Calculated properties

- Ba1 Mn2 O8 P2 (P1): DFT-r2SCAN volume 15.2 Å³ per atom